crystal  symmetry  theory  remark  Θ_D (elastic) [K]
Zr8N2O3  C2/m  DFT-PBEsol  -  516.2
Ru2Rh3Pt2  C2/m  DFT-r2SCAN  -  451.7
In2BiSe4  Imma  SevenNet-0 (machine-learned potential)  -  124.0
Ba2Ge6Te7Se  Cm  PET-OMat-S (machine-learned potential)  -  141.0
Sr3In4Al2  C2/m  DFT-PBEsol  -  248.8
ZrTi3N2  Amm2  DFT-PBEsol  -  647.3
HfZrRuSi2  C2/m  MACE-MPA-0 (machine-learned potential)  -  413.4
CaYPt2  P4/mmm  DFT-PBEsol  -  232.5
Mg6SeS2Te3  P31m  DFT-r2SCAN  -  242.8
Mg3Au2In2Ge2  Cm  MACE-MPA-0 (machine-learned potential)  -  143.2
Sc3Au2Al3Zn  Cm  MACE-MPA-0 (machine-learned potential)  -  338.9
Sr5N2S2  C2/m  DFT-PBEsol  -  292.0
Ba2SrCaO4  P4/mmm  rigid-ion Morse (force field)  -  327.0
KLiCdO2  C2/m  DFT-PBEsol  -  295.1
zinc-blende GeC  -  DFT-r2SCAN  -  750.8
AlInN2  P4/mmm  DFT-PBEsol  -  682.2
Sc3Ag3Te4Se2  C2/m  DFT-PBEsol  -  217.8
ScZrRuIr  Imm2  DFT-r2SCAN  -  374.5
Li3Hg2In3Se6S2  P1  DFT-HSE06  -  198.1
InGa2P2Sb  Imm2  SevenNet-0 (machine-learned potential)  -  232.0
Ag3CuIn  Pnma  DFT-PBEsol  -  192.8
MgZn2HgSTe3  Pm  SOGGA  -  194.6
Hf6C3N2O  C2/m  DFT-PBEsol  -  524.5
MgAlGaO4  Imma  SG4  -  689.1
Fe2Rh5AuAl4  I4/mmm  MACE-MPA-0 (machine-learned potential)  doubtful: it relaxed to a cell whose proportions differ from the given one's by over 8%  367.9
NaYSSe  R3m  DFT-PBEsol  -  312.0
GdNi3PdIn  R3m  SevenNet-0 (machine-learned potential)  -  244.8
CsGaO2  C2/m  DFT-r2SCAN  -  360.8
CuTi2Si2  C2/m  PET-OMat-S (machine-learned potential)  -  559.6
perovskite GdScO3  -  DFT-r2SCAN  -  522.1
Ge2Si2C  Cm  MACE-MPA-0 (machine-learned potential)  -  408.4
SrAg2GeS4  I222  DFT-PBEsol  -  231.6